Formula & Symmetry & Case & expt. & Functional & Static refractive index in the independent-particle approximation & Static birefringence Δn (IPA) \\
\hline
Ba$_2$Sr$_2$Ni$_8$V$_8$O$_{31}$F & P1, no. 1 & gap: own, wavelength: 800, thickness: 500 & - & r2SCAN+U with independent particles and r2SCAN+U's gap, at long wavelengths & 2.24 & 0.073 \\
Rb$_2$GdScO$_4$ & P$\bar{3}$1m, no. 162 & gap: HSE06, wavelength: 589, thickness: 500 & - & r2SCAN+rVV10 with independent particles and HSE06's gap, at long wavelengths & 1.88 & 0.070 \\
FeGaAlSe$_4$ & I$\bar{4}$, no. 82 & gap: HSE06, wavelength: 589, thickness: 500 & - & r2SCAN with independent particles and HSE06's gap, at long wavelengths & 2.31 & 0.011 \\
Sr9Lu3ScGa2O18 & P-3c1 & gap: HSE06, wavelength: 589, thickness: 500 & - & r2SCAN with independent particles and HSE06's gap, at long wavelengths & 1.91 & 0.067 \\
Li$_2$O & Fm$\bar{3}$m, no. 225 & gap: HSE06, wavelength: 355, thickness: 500 & refractive index = 1.644 (antifluorite (C1), at 589 nm) & r2SCAN with independent particles and HSE06's gap, at long wavelengths & 1.61 & 0.000 \\
SrZnO$_2$ & Pnma, no. 62 & gap: HSE06, wavelength: 589, thickness: 500 & - & r2SCAN with independent particles and HSE06's gap, at long wavelengths & 1.90 & 0.035 \\
triclinic MnN₃₂NbSr₂₄W₆ & P1 & gap: own, wavelength: 589, thickness: 500 & - & r2SCAN with independent particles and r2SCANh's gap, at long wavelengths & 2.28 & 0.075 \\
ThTiO$_4$ & I4$_1$/a, no. 88 & gap: HSE06, wavelength: 589, thickness: 500 & - & r2SCAN with independent particles and HSE06's gap, at long wavelengths & 2.10 & 0.067 \\